| crystal | space group | system | theory | remark | result |
|---|---|---|---|---|---|
| KAgF3 | Pnma | (100) surface, 6.2 Å film | HISS | doubtful: it includes the strain energy of another functional's geometry | surface energy 0.10 J/m2 |
| Ti2Ag | I4/mmm | Si substituting for Ag, 1 in 9 | vdW-DF3-opt2 | - | density of states within about 0.4 eV of the Fermi level 0.923 states/eV per atom |
| monoclinic S4SnZr | P21/m | two-dimensional crystal, 2L | HSE06+D3 | - | calculated band gap 2.10 eV |
| cubic CaScZn4 | F-43m | point defect Ag_Zn, site fraction 1/16 | r2SCAN meta-GGA | - | lattice constant a 7.563 Å; mean distance from the doped site to its 6 nearest neighbours 2.711 Å; change in volume per atom 0.890 % |
| trigonal Br6IrNaRb2(10-10) surface | P-3m1 | 19.1 Å slab | r2SCAN meta-GGA | - | calculated smallest direct gap 2.130 eV |
| trigonal LuN2Y | P-3m1 | - | GGA-PBEsol | - | bulk modulus 177 GPa |
| tetragonal Ga2LiRh4Zn | P4/mmm | - | r2SCAN meta-GGA | - | lattice constant a 4.204 Å; lattice constant c 5.952 Å; density 9.843 g/cm³; mean distance to the nearest neighbour 2.574 Å; mean distance from Li to its 8 nearest neighbours 2.573 Å |
| rhombohedral BiCoLa3 | R-3m | - | r2SCAN meta-GGA | - | lattice constant a 7.520 Å; lattice constant c 9.205 Å; density 7.565 g/cm³; mean distance to the nearest neighbour 2.878 Å; mean distance from Co to its 6 nearest neighbours 2.658 Å |
| orthorhombic C3Ti3V | Cmcm | point defect Hf_Ti (site 2 of 2), site fraction 1/12 | HSEsol | - | density of states within about 0.4 eV of the Fermi level 0.294 states/eV per atom |
| Ta4V4Ga3Ge | P2/m | - | r2SCAN+SOC | - | volume 15.1 Å³/atom |
| Rh2O3(II)-type Fe2O3 | Pbcn | Cl substituting for O (site 1 of 2), 1 in 24 | r2SCAN meta-GGA | - | largest spin moment on one atom 4.036 μB |
| ZnCdSn2O6 | R3 | - | PBEsol+D3(BJ) | doubtful: it includes the strain energy of another functional's geometry | energy of mixing from CdSnO3 and ZnSnO3 in the R3c structure 15.63 meV/atom |
| hexagonal CuMg3Y3Zn2(10-10) surface | P-62m | 12.8 Å slab | AM05 | - | calculated band gap 0.00 eV |
| monoclinic CuNb2Se6 | C2/m | two-dimensional crystal, 1-layer-thick film | HSE06+D3(BJ) | doubtful: it includes the strain energy of another functional's geometry | energy of formation -0.48 eV/atom |
| trigonal Cu3Ga2Hf2Ni(11-20) surface | P3m1 | 10.3 Å slab | GGA-PBEsol | - | density of states within about 0.2 eV of the Fermi level 0.622 states/eV per atom |
| tetragonal Be2N2Sr(100) surface | I4/mcm | 8.4 Å slab | HSE12 | - | calculated band gap 2.93 eV |